Relaxed structures from a DFT study of La on Al's site near the interface of amorphous Al2O3 on amorphous InGa3Zn2O8

They can include metastable forms and reference structures, such as a clean host or a free molecule. Learned potentials proposed many of the starting structures, and made any amorphous part.

A periodic cell (Al103Ga60In20LaO316Zn40), relaxed in HSE06:
540
Lattice="11 11 0 -11 11 0 0 0 25.3497" pbc="T T T"
Ga -2.626 3.893 0.167
O -3.162 9.354 0.207
O 7.874 9.366 0.216
O 0.277 9.924 0.273
Ga -2.672 14.949 0.271
O 0.287 20.891 0.261
In 2.533 3.886 0.398
In 2.52 14.905 0.403
O -5.409 7.189 0.64
Zn -3.571 11.272 0.607
O 5.611 7.196 0.704
Zn 7.57 11.321 0.686
Zn -7.413 11.672 0.691
Zn 3.597 11.687 0.672
Ga -1.426 9.103 0.898
Ga -5.471 16.25 0.932
Ga 5.541 16.239 0.944
Ga -1.407 20.082 0.904
Ga 3.418 7.34 0.982
Ga 3.48 18.343 0.973
O -2.043 5.461 1.056
O 3.676 5.47 1.103
O -2.039 16.506 1.109
O 3.687 16.467 1.105
In -0.023 6.185 1.215
O 1.498 7.725 1.17
O -5.21 14.182 1.187
O 5.794 14.192 1.183
In -0.004 17.208 1.234
O 1.54 18.72 1.163
O -1.977 2.81 1.524
Zn -0.027 2.871 1.641
O -2.023 13.873 1.615
O 0.373 0.979 1.72
O -7.698 10.085 1.735
O 3.286 10.119 1.726
O 0.34 12.015 1.741
O -8.031 13.299 1.684
O 2.99 13.314 1.669
Zn -0.082 13.893 1.664
Zn -9.55 9.688 1.88
Zn 1.441 9.707 1.876
O -2.025 10.538 2.114
O 9.002 10.54 2.126
O -4.739 11.342 2.178
O 6.298 11.35 2.16
O 0.74 4.484 2.343
O -1.132 7.794 2.279
O 0.759 15.489 2.301
O -1.124 18.806 2.309
Zn -2.717 6.417 2.631
Ga -4.964 13.088 2.603
Ga 6.02 13.086 2.586
O 3.924 7.821 2.744
O -5.015 5.528 2.777
O -7.041 7.788 2.767
O -5.023 16.507 2.767
Zn -2.69 17.4 2.756
O -3.748 7.981 3.076
O 7.246 7.988 3.07
Ga -0.734 11.39 3.12
Ga 10.324 11.37 3.114
Zn -2.274 3.621 3.189
Ga 5.607 7.283 3.293
Zn -2.313 14.635 3.326
Ga -5.372 7.29 3.41
Ga 3.853 9.882 3.438
In -3.707 9.995 3.422
In 7.301 9.99 3.43
Ga 2.819 13.029 3.448
Ga -7.14 9.846 3.453
Ga -8.176 13.008 3.473
O 0.372 9.852 3.558
O 0.403 20.84 3.599
O -6.352 13.534 3.849
O 0.927 17.741 3.848
O 0.955 6.745 3.885
Ga -0.29 8.091 3.903
O -3.741 13.424 3.937
O 7.28 13.439 3.885
O 4.658 13.536 3.851
Zn -6.24 15.561 3.881
Zn 4.753 15.587 3.886
Ga -0.298 19.098 3.95
Ga 1.238 15.831 4.043
Ga 1.275 4.825 4.077
O -2.246 5.233 4.126
O -8.114 11.332 4.129
O 2.87 11.365 4.111
O -0.973 1.818 4.253
Zn 2.804 7.157 4.313
O -1.029 12.849 4.267
O -2.321 16.236 4.295
Zn 2.78 18.123 4.272
O -5.56 9.65 4.355
O 5.434 9.792 4.354
O 1.761 2.958 4.585
O 1.729 13.956 4.551
O 3.072 16.209 4.593
O 3.11 5.227 4.653
O -2.388 10.67 4.912
O 8.615 10.658 4.931
O -8.018 8.88 5.019
O 2.981 8.943 5.012
O 5.149 7.249 5.126
Zn 1.6 10.348 5.086
Ga 8.311 12.499 5.117
O -5.787 7.134 5.241
Zn -9.359 10.321 5.159
Ga -2.724 12.498 5.216
Ga 5.495 13.444 5.545
O -0.975 8.059 5.566
Ga -5.52 13.45 5.555
O -5.087 15.255 5.592
O 5.916 15.265 5.579
O -0.987 19.029 5.615
O 0.516 4.716 5.808
O 0.471 15.721 5.766
Zn -0.255 2.892 5.886
Ga 4.666 8.897 5.937
Zn -0.344 13.932 5.857
In -3.166 4.987 5.951
Ga -6.361 8.789 5.971
O -4.384 12.121 6.104
O 6.706 12.21 6.192
In -3.198 15.994 6.212
O -2.269 2.934 6.315
Zn 4.817 5.847 6.344
Zn -0.251 6.384 6.485
O -2.275 13.855 6.486
In 2.382 14.876 6.465
Zn 4.828 16.77 6.544
In 2.409 3.862 6.582
O 0.553 10.342 6.644
Zn -0.245 17.369 6.593
In -1.919 9.567 6.656
In 9.085 9.551 6.698
O -6.954 13.462 6.725
O 4.049 13.498 6.695
O 0.636 21.312 6.747
O 4.56 10.504 6.941
O -6.455 10.388 6.961
O -1.953 5.92 7.236
O -3.921 9.133 7.218
O 7.058 9.155 7.162
O 1.321 7.116 7.398
Ga -4.697 10.788 7.404
O 0.926 13.503 7.437
O 0.956 2.536 7.49
Ga 6.311 10.807 7.492
O -1.805 16.734 7.461
O 1.278 18.111 7.547
O -4.694 17.033 7.603
O 3.651 5.129 7.7
Ga 0.848 8.802 7.72
O 3.445 16.112 7.677
O -4.692 5.801 7.834
O -6.771 8 7.788
O 4.239 8.115 7.774
Zn 1.466 11.626 7.751
Zn -9.594 11.691 7.846
Ga 0.864 19.812 7.874
O 8.768 11.223 8.101
O -2.185 11.269 8.055
In 8.006 13.214 8.185
O -0.895 8.887 8.402
Ga -6.568 12.919 8.426
Ga 4.415 13.017 8.41
In -2.971 13.244 8.483
O -0.907 19.883 8.477
Zn 2.909 6.77 8.582
Ga -7.143 9.77 8.647
Ga 3.86 9.857 8.605
In 6.189 7.826 8.741
O -4.881 12.178 8.678
O 6.123 12.319 8.681
Zn 2.844 17.68 8.7
In -4.862 7.79 8.774
O 2.026 9.627 8.822
O -7.836 11.695 8.834
O 3.155 11.81 8.854
Ga -5.552 15.846 8.905
O -1.406 3.278 8.961
Zn -2.18 5.217 8.963
O -3.865 15.031 9.014
O -8.928 9.449 9.063
Ga 0.359 13.785 9.209
Zn -2.201 16.173 9.241
Ga 5.603 15.813 9.261
Ga 0.321 2.806 9.435
O 5.578 9.852 9.455
O -1.356 14.263 9.532
O -3.742 3.967 9.564
O -5.495 9.721 9.571
O -6.474 14.296 9.624
O 0.276 0.873 9.654
O 1.756 4.022 9.716
Ga -1.424 10.991 9.75
O 0.247 11.908 9.677
O 4.48 14.345 9.681
Ga -1.537 7.95 9.824
Ga 9.597 11.044 9.816
O 4.928 6.313 9.95
O 1.589 14.975 9.887
Ga -1.511 18.963 9.933
O -6.154 6.301 10.035
O -3.244 7.329 9.956
O -3.212 18.314 9.95
O -0.899 6.273 10.082
Zn 1.944 11.112 10.329
Zn -8.891 11.102 10.434
O -0.886 17.305 10.376
O 2.163 7.057 10.451
Zn -4.728 11.3 10.539
Zn 6.309 11.357 10.537
O -2.778 12.066 10.537
O 8.216 12.115 10.57
Ga 3.125 3.358 10.817
O 2.267 17.884 10.808
In 0.812 5.521 10.861
O -1.262 9.495 10.909
Ga 3.052 14.362 10.866
O -1.26 20.543 10.996
In -2.36 3.103 11.052
O -0.288 3.482 11.179
O 3.049 9.855 11.254
In 0.734 16.429 11.253
O -7.871 9.791 11.427
O -8.614 12.792 11.444
O 2.444 12.744 11.534
Ga 4.48 6.345 11.748
Zn -3.321 6.45 11.737
In -1.857 13.636 11.682
Zn -3.185 17.332 11.745
Ga 2.224 8.341 11.791
Ga 4.211 17.426 11.791
O 3.639 4.66 12.026
Ga 2.204 19.361 12.006
O -5.644 11.979 12.093
O 5.377 12.023 12.099
O -0.053 14.595 12.082
O -2.865 15.467 12.136
O 3.514 15.654 12.099
O -2.717 4.686 12.327
O -5.09 6.929 12.431
O 6.075 6.971 12.409
Zn 3.695 11.178 12.524
Ga -1.199 9.109 12.743
O 0.605 8.353 12.841
O -0.728 12.069 12.801
Ga 1.061 12.485 12.816
Ga -1.162 20.1 12.829
O 0.762 5.654 12.903
O 3.48 7.486 12.89
O -2.673 7.98 12.917
Zn -6.77 10.518 12.9
Ga -9.457 12.25 13.021
O -2.512 18.855 12.954
O 0.595 19.328 13.004
O -0.303 1.179 13.061
O 3.437 18.536 13.155
O 0.686 16.649 13.35
Ga -4.856 12.898 13.427
La -0.182 3.65 13.487
O 1.972 11 13.499
Ga 6.306 12.808 13.45
Ga -4.424 8.181 13.618
Ga 6.75 8.272 13.568
O -3 13.111 13.604
O 8.152 13.21 13.63
O 5.985 14.617 13.628
O -8.615 10.821 13.705
O -5.064 14.688 13.735
Zn 3.964 4.046 13.814
O -4.91 9.975 13.828
O 6.606 10.071 13.831
Al -3.206 15.102 13.832
Zn 4.146 15.149 13.817
Al -3.317 4.177 13.928
Al 0.136 15.057 13.858
O 1.856 2.756 14.001
Al 0.746 6.972 14.013
O 1.349 13.765 14.03
O -1.344 10.005 14.34
Al 0.713 18.074 14.318
O 9.681 10.039 14.397
Ga -1.612 11.948 14.555
Ga 9.508 11.951 14.555
O -1.493 15.013 14.584
Al 3.729 7.489 14.716
O -3.715 5.694 14.825
O -3.506 16.622 14.792
O -1.751 4.423 14.913
O 4.199 5.723 14.992
O -0.674 7.169 15.024
Al -7.276 7.517 15.018
O 2.067 6.798 15.133
O 5.766 7.625 15.087
O 3.37 9.26 15.077
Al 1.99 10.415 15.15
O -5.535 12.375 15.148
O 4.163 16.699 15.096
O -5.249 7.63 15.237
O 5.592 12.378 15.157
O -0.695 18.302 15.323
O -7.481 9.262 15.362
Al -8.806 10.427 15.416
Al -4.671 10.822 15.384
Al 6.53 10.848 15.383
O 2.05 17.813 15.386
O 3.305 14.4 15.521
Al -2.143 6.246 15.596
Al -5.129 16.789 15.616
O -0.469 2.135 15.713
O 3.354 3.515 15.706
Al -1.021 8.849 15.684
Al 1.632 2.633 15.848
Al -5.209 5.839 15.803
O -3.018 11.343 15.846
O -0.478 12.883 15.845
Al 1.484 13.482 15.804
O 0.811 15.262 15.848
Al -2.255 17.511 15.766
Al 2.553 5.212 15.907
O 8.131 11.399 15.946
Al 2.505 16.101 15.876
Al -1.053 20.02 15.889
O 0.915 4.325 16.008
O 0.627 9.578 16.021
O 2.269 11.911 16.029
O -2.604 8.064 16.093
O -8.712 12.026 16.121
O -2.732 19.254 16.097
O 0.665 20.682 16.078
Al -6.161 13.719 16.238
Al 4.81 13.687 16.201
Al -1.16 14.546 16.359
Al -1.214 3.631 16.511
O 5.747 9.806 16.534
O -5.133 15.145 16.507
O 5.817 15.124 16.557
Al 4.082 9.329 16.716
O -5.179 9.749 16.66
Al -4.233 8.19 16.806
Al 6.585 8.211 16.756
O -2.847 13.842 16.944
O -1.958 16.169 16.929
O -2.882 2.909 17.056
O -2.013 5.253 17.119
O -6.948 7.534 17.123
O 4.145 7.64 17.064
Al -6.815 9.269 17.102
O -4.234 17.382 17.16
O -4.331 6.367 17.322
Al -3.61 15.397 17.361
Al -3.675 4.461 17.471
Al -2.976 12.165 17.451
Al 8.041 12.233 17.515
O 2.665 5.38 17.648
O -8.148 10.223 17.6
O 2.898 10.155 17.598
O 2.596 16.227 17.624
O -6.6 12.932 17.71
O 4.355 12.889 17.662
O 1.604 13.544 17.749
Al 1.122 9.58 17.783
Al 1.114 20.63 17.83
O 1.619 2.6 17.851
Al 2.725 11.974 17.905
Al -8.269 12.066 17.961
Al 2.974 7.02 18.213
O -0.595 14.469 18.188
Al 2.819 17.894 18.17
O -0.743 20.135 18.192
O -0.61 3.491 18.253
Al 1.268 4.397 18.306
O 1.496 7.945 18.273
O -0.67 9.098 18.297
O 6.614 11.607 18.342
O 1.433 18.961 18.271
O -4.366 11.608 18.372
O -1.535 11.8 18.417
Al 1.228 15.295 18.369
O -3.979 8.532 18.538
O 6.912 8.526 18.481
O 9.457 11.863 18.505
Al 0.003 12.787 18.508
Al 0.023 1.856 18.623
O 0.181 5.762 18.62
O -10.057 11.239 18.631
O 0.988 11.207 18.573
O 0.2 16.732 18.609
Al -1.46 16.059 18.938
Al -3.685 17.823 18.931
Al -1.458 5.097 19.028
Al -3.654 6.831 19.041
Al -0.168 7.459 19.047
Al -0.203 18.44 18.988
O -3.407 15.748 19.081
O -1.941 17.852 19.073
O -3.438 4.783 19.196
Al -5.756 12.525 19.233
Al 5.187 12.524 19.216
O -1.926 6.869 19.278
O -6.304 9.338 19.42
Al 6.459 10.051 19.398
Al -1.435 10.287 19.377
Al 9.547 10.298 19.376
Al -4.535 9.985 19.514
O 4.808 9.344 19.66
O -7.572 11.939 19.684
O 3.458 11.894 19.672
O 3.576 6.816 19.834
O 3.481 17.765 19.781
O 1.971 4.296 20.074
O -4.999 6.443 20.146
O 6.054 6.404 20.101
O 6 13.896 20.129
O 1.941 15.232 20.09
O 8.047 10.094 20.233
O 0.555 12.901 20.222
O -4.92 13.839 20.2
O 0.559 1.917 20.323
O -2.918 10.252 20.259
Al -6.082 7.835 20.516
Al -9.923 11.165 20.511
Al 1.092 11.158 20.47
Al -4.764 15.648 20.534
Al 6.194 15.689 20.546
Al 5.011 7.821 20.649
O -8.83 9.734 20.585
O 2.178 9.738 20.613
Al -7.135 10.468 20.642
O -5.31 11.389 20.613
O 5.791 11.448 20.629
O -1.099 4.665 20.728
O 0.306 7.477 20.749
Al 3.856 10.434 20.697
O -1.135 15.723 20.668
O 0.237 18.476 20.712
O -0.461 10.372 20.808
Al 3.003 16.469 20.844
O -0.483 21.352 20.809
Al 3.044 5.506 20.854
Al 1.433 3.071 21.244
O -4.685 8.793 21.269
Al 1.382 14 21.253
O 4.465 4.576 21.393
O 4.433 15.583 21.395
Al 6.636 12.809 21.464
Al 0.126 16.805 21.547
Al 1.797 19.148 21.522
Al 0.174 5.809 21.595
Al 1.825 8.161 21.567
O 6.365 8.565 21.598
Al -4.315 12.684 21.556
O -7.31 8.223 21.827
O 3.699 8.258 21.896
Al 7.708 9.56 21.892
Al -3.311 9.666 21.878
O 8.315 13.324 21.945
O 1.877 17.247 21.948
O -3.744 4.855 22.037
O 1.941 6.274 21.985
O -2.643 13.38 21.963
O -3.729 15.885 22.042
Al -2.077 4.172 22.125
Al -2.056 15.221 22.105
O -9.91 11.38 22.308
O 1.104 11.455 22.267
O -8.219 13.434 22.251
O 2.769 13.453 22.258
O 0.596 4.034 22.417
O 0.478 14.96 22.388
O -7.035 10.913 22.479
O 4.006 10.941 22.492
Al -0.29 10.238 22.602
Al -0.289 21.165 22.607
O -1.844 9.113 22.728
Al -6.769 14.361 22.654
Al 4.215 14.376 22.661
O -1.807 20.024 22.715
O -1.103 6.043 22.807
O -3.914 11.146 22.763
O 5.702 13.441 22.84
O -1.139 16.946 22.83
O 7.199 11.083 22.854
O -5.294 13.425 22.865
O 0.896 8.881 23.05
Al -8.438 11.819 23.046
Al 2.577 11.83 23.046
O 0.906 19.812 23.032
O -5.905 6.415 23.348
Al -4.349 5.766 23.428
O 5.071 6.407 23.421
Al -6.72 7.914 23.435
Al 8.521 12.354 23.441
Al -4.36 16.786 23.432
Al -1.663 7.505 23.518
Al 4.29 7.932 23.491
Al -5.564 10.823 23.484
Al 5.469 10.815 23.521
Al -2.244 12.743 23.576
Al -1.668 18.445 23.551
O -1.662 3.724 23.887
O 10.013 11.466 23.877
O -0.931 11.576 23.904
O -1.676 14.602 23.944
O -3.35 7.135 23.964
O -5.503 9.131 24.022
O -3.344 18.116 24.029
Al 0.096 3.978 24.057
O 5.47 9.155 24.14
Al 0.095 14.991 24.065
O -6.888 14.465 24.418
O 4.108 14.488 24.415
O -8.018 8.033 24.615
O 2.957 8.047 24.638
O -8.834 11.555 24.704
O 2.161 11.571 24.698
O -4.305 4.595 24.814
Al 1.12 8.421 24.778
O 7.578 12.923 24.84
Al -5.243 13.567 24.764
Al 5.759 13.594 24.757
O -4.296 15.613 24.828
Al 1.148 19.387 24.77
O -5.809 11.823 24.922
O 5.177 11.868 24.901
O -3.431 12.934 24.88
O 0.575 2.592 25.047
O 0.973 5.145 25.021
O -0.668 7.741 24.972
Al -4.356 8.191 25.002
O 0.968 16.184 24.988
O -0.645 18.7 24.976
Al 6.657 8.2 25.056
O 0.599 13.634 25.082
Al 0.45 0.75 25.207
Al 0.463 11.779 25.237
